Calculated properties

At the PBEsol level, Sr2AlGe3 [Pnma] shows a bulk modulus of 47 GPa.

According to r2SCAN, Sm2Cu5Al5 [Pmmm] has a bulk modulus of 109 GPa.

At the r2SCAN level, PtS [P4₂/m] shows a bulk modulus of 159 GPa.

According to r²SCAN+D4, Ta2NbS6 [P-31m] has a bulk modulus of 44 GPa.

At the r2SCAN level, Mg₁₄AlSb [P6̄m2] shows a bulk modulus of 43 GPa.

At the r²SCAN+rVV10 level, Te₃SeO₈ [P1̄] shows a bulk modulus of 44 GPa.

At the r²SCAN+rVV10 level, Al₂Te₂Se [Cc] shows a bulk modulus of 30 GPa.

According to r2SCAN, Na3MoN3 [Cc] has a bulk modulus of 58 GPa.

According to r2SCAN, BaMg₆Si₂ [C2/m] has a bulk modulus of 40 GPa.

At the r2SCAN level, V₃Mn₂Ru [P4/mmm] shows a bulk modulus of 117 GPa.

According to r²SCAN+rVV10, Ga₄GeSb₂Te [I4̄2m] has a bulk modulus of 56 GPa.

According to r²SCAN+rVV10, Sc₇Si₂Te₂ [Imm2] has a bulk modulus of 80 GPa.